First-principles data

Compound & Symmetry & Case & Theory & Remark & Result \\
\hline
9R perovskite BaSiO$_3$ & - & - & DFT (r2SCAN) & - & harmonic average of the effective mass of holes over crystal directions 1.899 mₑ \\
wurtzite AlAs & P6$_3$mc & +2% uniaxial deformation along [0001] & rVV10 & - & harmonic average of the effective mass of holes over crystal directions 0.230 mₑ; elastic strain energy 3.770 meV atom⁻¹; uniaxial normal stress (compression negative) 2.531 GPa \\
Br2 Sn1 & Pnma & +3% uniaxial deformation along [001] & DFT (LDA) & doubtful & harmonic average of the effective mass of holes over crystal directions 0.735 mₑ \\
Al3GaO4 & C2 & +1% biaxial strain in the (001) plane & MS2 & - & harmonic average of the effective mass of holes over crystal directions 1.150 mₑ \\
orthorhombic KNbO$_3$ & - & pressurized to 2.5 GPa & hybrid DFT (HSE06) & doubtful & harmonic average of the effective mass of holes over crystal directions 1.545 mₑ \\
BaSr2Lu2O6 & I4/mmm & - & DFT (LDA) & - & harmonic average of the effective mass of holes over crystal directions 1.589 mₑ \\
Br1 I1 K2 & P4/mmm & - & DFT-PBEsol & - & harmonic average of the effective mass of holes over crystal directions 1.062 mₑ; modulus of rigidity (Hill average) 7.03 GPa; E$_{VRH}$ 18.03 GPa; c$_{11}$ 22.87 GPa; c$_{12}$ 14.48 GPa \\
Bi3 Sb2 Sc1 Se9 & P3m1 & - & vdW-DF-C09 & - & harmonic average of the effective mass of holes over crystal directions 0.929 mₑ \\
C$_{16}$H$_{12}$N$_8$Se$_2$ & P$\bar{1}$ & - & SOGGA & doubtful & harmonic average of the effective mass of holes over crystal directions 3.728 mₑ \\
Hg1 Li2 Se3 Si1 Te1 & Cc & - & HLE16 & - & harmonic average of the effective mass of holes over crystal directions 0.996 mₑ \\
Cd1 Cs1 F5 Rb2 & Immm & -0.75% biaxial strain parallel to (100) & GLLB-SC & doubtful & harmonic average of the effective mass of holes over crystal directions 2.162 mₑ \\
Ce1 Cs2 I6 & Fm$\bar{3}$m & - & DFT (r2SCAN) & doubtful & harmonic average of the effective mass of holes over crystal directions 1.008 mₑ \\
In2 N3 Sc1 & P3m1 & - & rSCAN & - & harmonic average of the effective mass of holes over crystal directions 0.501 mₑ \\
orthorhombic Ba$_2$In$_2$O$_5$ & - & -1% uniaxial deformation along [010] & DFT (r2SCAN) & doubtful & harmonic average of the effective mass of holes over crystal directions 0.704 mₑ \\
zinc-blende BeS & F$\bar{4}$3m & ε$_{biax}$ = +2% in the (001) plane, all other strains zero & DFT-PBEsol & - & harmonic average of the effective mass of holes over crystal directions 0.497 mₑ; elastic strain energy 7.101 meV atom⁻¹; mean in-plane normal stress in the tension-positive convention 4.184 GPa \\
Bi1 Ga1 Nb2 Rh2 & I$\bar{4}$2d & - & r2SCAN+rVV10 & - & harmonic average of the effective mass of holes over crystal directions 0.539 mₑ \\
C$_4$H$_2$N$_4$S$_4$ & C2/c & pressurized to 3 GPa & HSE06+D3 & doubtful & harmonic average of the effective mass of holes over crystal directions 3.107 mₑ \\
Au2 O4 P1 Tl1 & I$\bar{4}$2m & - & revTPSS & - & harmonic average of the effective mass of holes over crystal directions 1.075 mₑ; optical transition energy (median) 4.808 eV \\
Mg1 O2 Zn1 & I$\bar{4}$2d & +0.75% biaxial strain parallel to (001) & DFT-PBEsol & - & harmonic average of the effective mass of holes over crystal directions 0.926 mₑ; elastic strain energy 0.370 meV atom⁻¹; mean in-plane normal stress in the tension-positive convention 0.704 GPa \\
C1 Li1 N1 O1 & R3m & - & mBJ & doubtful & harmonic average of the effective mass of holes over crystal directions 2.458 mₑ \\
PbSO3 & P21/m & - & DFT (LDA) & - & harmonic average of the effective mass of holes over crystal directions 2.801 mₑ \\
scheelite-type SrMoO$_4$ & - & - & DFT (r2SCAN) & - & harmonic average of the effective mass of holes over crystal directions 2.533 mₑ \\
Au2 Hg1 S3 Se1 Si1 & Cm & - & mBJ & - & harmonic average of the effective mass of holes over crystal directions 0.569 mₑ; optical transition energy (median) 5.371 eV \\
Ba1 O3 P1 & Fm$\bar{3}$m & - & v2-sregTM & - & harmonic average of the effective mass of holes over crystal directions 0.824 mₑ \\
Ga1 In1 Mg1 O4 & R3m & -0.8% biaxial strain parallel to (0001) & revTPSS & doubtful & harmonic average of the effective mass of holes over crystal directions 2.691 mₑ \\
Cd3 Mg3 S2 Te4 & P3m1 & - & DFT (LDA) & - & harmonic average of the effective mass of holes over crystal directions 0.303 mₑ \\
C$_8$H$_{18}$P$_2$O$_4$ & C2/m & - & r2SCAN+rVV10 & doubtful: the cell isn't fully relaxed & harmonic average of the effective mass of holes over crystal directions 4.339 mₑ \\
C$_{16}$H$_2$Br$_2$F$_{10}$N$_4$ & P$\bar{1}$ & pressurized to 6 GPa & rVV10 & - & harmonic average of the effective mass of holes over crystal directions 2.411 mₑ \\
AgH$_4$C$_2$N$_3$Se$_2$ & P2$_1$/c & - & r2SCAN+D3(BJ) & - & harmonic average of the effective mass of holes over crystal directions 1.070 mₑ; modulus of rigidity (Hill average) 7.30 GPa; E$_{VRH}$ 19.24 GPa; Poisson's ratio from the Hill-averaged bulk and shear moduli 0.318 \\
C$_{11}$H$_{13}$ClN$_2$O & P$\bar{1}$ & +1.5% uniaxial deformation along [100] & r2SCAN+D4 & doubtful & harmonic average of the effective mass of holes over crystal directions 5.351 mₑ \\
Kr & Fm$\bar{3}$m & +3% biaxial strain parallel to (111) & SCAN & - & harmonic average of the effective mass of holes over crystal directions 2.897 mₑ \\
Br1 Cs2 F3 Pd1 & Amm2 & - & TASK & doubtful & harmonic average of the effective mass of holes over crystal directions 5.317 mₑ \\